Computed values

Within ωB97X-D3(BJ), the gas-phase reaction HfCpCl3 + SiF(OSiH3)3 → HfCl3F + Si(OSiH3)3(cyclo[CHCHCHCHCH]) (second reactant: a molecular model of a fluoride; surface modeled: silica) is found to have a reaction entropy at 298 K and 1 bar of -3.1 J/(mol K) and a zero-point contribution to the reaction enthalpy of -4.2 kJ/mol. Within ωB97X-D3(BJ), the gas-phase oxidative addition Rh(C2H4)Cp + Si2H6 → Rh(C2H4)(SiH3)2Cp is found to have a reaction entropy at 298 K and 1 bar of -177.7 J/(mol K) and a zero-point contribution to the reaction enthalpy of 14.6 kJ/mol. the gas-phase reaction WCl₆ + CH₃OH → W(CH₃O)Cl₅ + HCl was studied in ωB97X-D3(BJ), where its reaction entropy at 298 K and 1 bar equals 1.2 J/(mol K) and its zero-point contribution to the reaction enthalpy equals -8.6 kJ/mol. Within ωB97X-D3(BJ), the vapor-phase conversion of SiH(CH₃)₃ and AlCl₃ into SiHCl(CH₃)₂ and Al(CH₃)Cl₂ by exchange of ligands is found to have a reaction entropy at 298 K and 1 bar of 27.7 J/(mol K) and a zero-point contribution to the reaction enthalpy of -2.1 kJ/mol. the gas-phase reaction BBr₃ + HCOOH → BBr₂OCHO + HBr was studied in ωB97X-D3(BJ), where its reaction entropy at 298 K and 1 bar equals -4.4 J/(mol K) and its zero-point contribution to the reaction enthalpy equals -11.1 kJ/mol. Within ωB97X-D3(BJ), the gas-phase abstraction Cu(iPr-amd) + H → Cu(CH3CH(CH3)NC(CH2)NCH(CH3)CH3) + H2 (iPr-amd: N,N'-diisopropylacetamidinate) is found to have a reaction entropy at 298 K and 1 bar of 10.7 J/(mol K) and a zero-point contribution to the reaction enthalpy of -9.9 kJ/mol. Within ωB97X-D3(BJ), the gas-phase reaction Si(CH3)2(N(CH3)2)2 + SiCl(OSiH3)3 → SiCl(CH3)2(N(CH3)2) + Si(OSiH3)3(N(CH3)2) (second reactant: a molecular model of a chloride; surface modeled: silica) is found to have a reaction entropy at 298 K and 1 bar of -6.4 J/(mol K) and a zero-point contribution to the reaction enthalpy of 2.3 kJ/mol. Within ωB97X-D3(BJ), the vapor-phase conversion of TiBr₄ and BH₃ into TiHBr₃ and BH₂Br by exchange of ligands is found to have a reaction entropy at 298 K and 1 bar of 35.3 J/(mol K) and a zero-point contribution to the reaction enthalpy of -0.5 kJ/mol.